Computed values

## LaCu₃Ge₂ in P6₃/mmc, (101̄0) surface, 3.5 Å film
r2SCAN meta-GGA results
work function: 3.79 eV

## CaNi₂Ga in P6₃/mmc, (101̄0) surface, 10.6 Å film
vdW-DF2 results
work function: 3.96 eV

## Heusler Rh2CuSn in Fm-3m, (110) surface, 8.7 Å film
HSE06 hybrid DFT results
work function: 4.68 eV

## In₂Au₂Sn in P2₁/m, (010) surface, 4.7 Å film
BEEF-vdW results
work function: 4.40 eV

## Hf₅Fe₄Pd in P4/mmm, (101) surface, 6.0 Å film
HSE06 hybrid DFT results
work function: 3.83 eV

## TiNb₂Sn in F4̄3m, (110) surface, 7.0 Å film
WC results
work function: 4.07 eV

## Co2Pt, (001) film, about 11 Å thick, with Rh for the outermost Co
WC results
work function: 5.16 eV

## LaRh₄Sn₆ in I4̄2m, (001) surface, 14.4 Å film
DFT (PBEsol) results
work function: 4.67 eV

## Au2Cu, (001) film, about 11 Å thick, with Zn for the outermost Au
DFT (PBEsol) results
work function: 3.84 eV

## Hf₂NbGe in P4/mmm, (110) surface, 7.4 Å film
DFT (PBEsol) results
work function: 4.38 eV

## Ti5ZnSb2 in I4/mcm, (100) surface, 10.4 Å film
r2SCAN+SOC results
work function: 4.24 eV

## Pd₃ZnIn₂ in P4/mmm, (101) surface, 6.0 Å film
r2SCAN meta-GGA results
work function: 4.28 eV